* PS2 [P-3m1], on the lattice of AsS2: HSE06+D3(BJ) density of states within about 0.2 eV of the Fermi energy 0.341 states/eV per atom, Fermi velocity averaged over the Fermi surface 6.980 10⁵ m/s
* Ni$_{3}$Pd$_{3}$Co$_{4}$ [P3m1], -2% uniaxial strain along [11-20]: HISS density of states within about 0.2 eV of the Fermi energy 0.266 states/eV per atom, spin polarization near the Fermi level -17.42 %, highest spin magnetic moment among all atomic sites 2.093 μ_B
* Au$_{5}$Mn [C2/m]: r²SCAN density of states within about 0.2 eV of the Fermi energy 0.305 states/eV per atom, spin polarization near the Fermi level -13.43 %, highest spin magnetic moment among all atomic sites 4.286 μ_B
* In$_{3}$Zn$_{3}$Ir$_{4}$ [P2/m]: GGA-PBEsol density of states within about 0.2 eV of the Fermi energy 0.420 states/eV per atom, Voigt–Reuss–Hill shear modulus 45.45 GPa, aggregate Young's modulus Y (VRH) 124.3 GPa, ν$_{VRH}$ 0.367, longitudinal sound speed in the polycrystalline material 4.162 km/s, transverse sound velocity v$_{t}$ of the polycrystalline aggregate 1.907 km/s
* ZnPt$_{5}$Fe$_{2}$ [I4/mmm], on the lattice of Fe2Ni5Zn: optPBE-vdW density of states within about 0.2 eV of the Fermi energy 0.816 states/eV per atom, spin polarization near the Fermi level 20.39 %, highest spin magnetic moment among all atomic sites 1.568 μ_B
* ScAgZn2 [Fm-3m]: MS0 density of states within about 0.2 eV of the Fermi energy 0.337 states/eV per atom, Fermi velocity averaged over the Fermi surface 6.576 10⁵ m/s
* Cu2SnTe3 [Imm2], at 3 GPa: r²SCAN density of states within about 0.2 eV of the Fermi energy 0.075 states/eV per atom
* Al$_{6}$MoNb [P4/mmm], -4.5% uniaxial strain along [001]: HSE06 density of states within about 0.2 eV of the Fermi energy 0.301 states/eV per atom, energy relative to the unstrained structure 27.86 meV per atom, stress along the uniaxial loading direction (positive for tension) -12.70 GPa
* TaP [Fm-3m]: mBEEF density of states within about 0.2 eV of the Fermi energy 0.641 states/eV per atom, Fermi velocity averaged over the Fermi surface 7.687 10⁵ m/s, ΔE (vs. I41md phase) 579.1 meV per atom
* AlBPSb [Pm], -3% biaxial strain in the (001) plane: r²SCAN density of states within about 0.2 eV of the Fermi energy 0.167 states/eV per atom, energy relative to the unstrained structure 17.59 meV per atom, average of the two in-plane principal stresses (tension taken as positive) -4.510 GPa
* VTl$_{2}$Cl$_{5}$Br [I4mm]: MS-B86bl density of states within about 0.2 eV of the Fermi energy 0.505 states/eV per atom, spin polarization near the Fermi level 100 %, highest spin magnetic moment among all atomic sites 1.130 μ_B
* Pt3Mg [I4/mmm]: GGA-PBEsol density of states within about 0.2 eV of the Fermi energy 1.100 states/eV per atom, Fermi velocity averaged over the Fermi surface 2.500 10⁵ m/s, Voigt–Reuss–Hill shear modulus 76.42 GPa, aggregate Young's modulus Y (VRH) 204.2 GPa, second-order elastic constant C$_{11}$ 283.4 GPa, second-order elastic constant C$_{12}$ 168.9 GPa
* MoSrPO$_{2}$ [P4/mmm], at 8 GPa: revTPSS density of states within about 0.2 eV of the Fermi energy 0.306 states/eV per atom
* Zn$_{4}$Cu$_{3}$Ag [P4/mmm], -1.5% uniaxial strain along [001]: r²SCAN density of states within about 0.2 eV of the Fermi energy 0.231 states/eV per atom
* CuSiP$_{2}$ [I-42d]: r²SCAN density of states within about 0.2 eV of the Fermi energy 0.544 states/eV per atom
* Rh$_{3}$V [Pm-3m], +1.6% biaxial strain in the (001) plane: HSE06 (remark: doubtful: the average over energy may be far from the value at the Fermi level itself, and can even change the other way) density of states within about 0.2 eV of the Fermi energy 0.367 states/eV per atom